r²SCAN+rVV10 run on NpAc2N2Te2 (C2/m, No. 12) finished: nearest neighbours (Np–N) = 2.07 Å, nearest neighbours (Ac–N) = 2.57 Å, nearest neighbours (Np–Te) = 3.17 Å
DFT-r2SCAN run on Cu3Pd4Ni2 (C2/m, No. 12) finished: magnetisation = 0.23 T, spin polarisation at Fermi level = -57 %
r²SCAN+rVV10 run on Ce2SiBr2 (R-3m, No. 166) finished: net magnetic moment = 0.00 μB per atom
DFT-r2SCAN run on Au2CuF12 (C2/c, No. 15) finished: gap slope with pressure = -27.7 meV/GPa, computed gap slope with log volume = 0.93 eV, computed least direct gap slope with log volume = 0.97 eV, log moment slope with log volume = -0.18, hydrostatic bulk modulus = 33.4 GPa
DFT-r2SCAN run on Rh3B (Imm2, No. 44) finished: absorption of a small sphere in water (400 to 700 nm) = 12 μm²/μm³, absorption of a small sphere in water (700 to 1350 nm) = 2.9 μm²/μm³
r²SCAN+U run on FeLa3O7 (Cmcm, No. 63) finished: field gradient Vzz (Fe) = 5.47 ×10²¹ V/m², field gradient's asymmetry (Fe) = 0.28
DFT-r2SCAN run on HfMg4 (I4/mmm, No. 139) finished: interband ε2 (0.5 eV) = 44, interband ε2 (0.75 eV) = 38, interband ε2 (1 eV) = 53, interband ε2 (1.25 eV) = 57, interband ε2 (1.5 eV) = 46, interband ε2 (2 eV) = 29
DFT-r2SCAN run on Zr5Sb3O (P63/mcm, No. 193) finished: width of hyperbolic range = 0.00 eV, mean interband ε2 from 800 to 2500 nm = 40